DFT results

| compound | case | method | remark | result |
|---|---|---|---|---|
| oxygen vacancy near the interface of germanium (001) with GeO2 | 3.5 Å into the amorphous GeO2 from interface 2, at a site bonded to 2 Ge | DFT-HSE06 | one site in one model; this method missed its lab check | effective U for charge state +1 -0.55 eV; effective U for charge state 0 1.92 eV; effective U for charge state -1 0.35 eV |
| interstitial O in amorphous In-Ga-Zn oxide (In:Ga:Zn = 1:4:1) | at a site where it rests at charge 0 as a peroxide ion, with O bonded to Ga at 1.91 Å, Zn at 1.94 Å, and O bonded to Ga at 1.86 Å, In at 2.26 Å | DD-PBE0 | a learned potential made the glass; not checked against measurements, and a related check on crystals missed; a single hole may be bound too weakly; one site in one model; includes a lasting rearrangement of the glass | effective correlation energy U -1.08 eV |
| interstitially incorporated O2 molecule in amorphous indium-zinc oxide (In:Zn molar ratio of 5:1) | at a site beside a void where it rests at charge 0 as a triplet O2 molecule, with O bonded to no metal, and O bonded to no metal | HISS | a learned potential made the glass; not checked against measurements, and a related check on crystals missed; one site in one model; includes a lasting rearrangement of the glass | effective correlation energy U 0.24 eV |
| O vacancy near the (11-20)-oriented 4H-SiC/SiO2 interface | 4.9 Å into the amorphous SiO2 from interface 1, at a site bonded to 2 Si | HISS | one site in one model; not converged with the cell's size; the same calculation in HSE06 missed its lab check | effective U for charge state +1 -1.32 eV |
| interstitial O in amorphous In-Ga-Zn-O with an In:Ga:Zn atomic ratio of 4:2:3 | at a site where it rests at charge 0 as a peroxide ion, with O bonded to Ga at 1.92 Å, Zn at 2.08 Å, and O bonded to Zn at 1.94 Å, Zn at 1.99 Å | DD-PBE0 | a learned potential made the glass; not checked against measurements, and a related check on crystals missed; a single hole may be bound too weakly; one site in one model | effective correlation energy U -0.79 eV |
| a-InGaZnO4:O_i | at a site where it rests at charge 0 as a peroxide ion, with O bonded to In at 2.15 Å, Ga at 2.20 Å, In at 2.30 Å, and O bonded to Ga at 1.95 Å, Zn at 2.13 Å | DD-PBE0 | a learned potential made the glass; not checked against measurements, and a related check on crystals missed; a single hole may be bound too weakly; one site in one model; includes a lasting rearrangement of the glass | effective correlation energy U -1.59 eV |
| near-interfacial oxygen vacancy in the Al2O3/GaN(0001) system | 1.1 Å into the amorphous Al2O3 from interface 2, the N face, (000-1), of GaN against Al2O3, at a site bonded to 3 Al | TASK | one site in one model; the defect moves or rebonds away from this site; the same calculation in HSE06 missed its lab check | effective U for charge state 0 2.76 eV |
| O vacancy near the Al2O3/cation-terminated In0.5Ga0.5As(001) interface | 5.8 Å into the amorphous Al2O3 from interface 2, the lower cation-terminated (001) face of In0.5Ga0.5As against Al2O3, at a site bonded to 3 Al | DFT-HSE06 | one site in one model; a nearby site is lower; a lower state of another sort isn't counted; not converged with the cell's size; a lower structure may be missing; this method missed its lab check | effective U for charge state +1 -0.07 eV |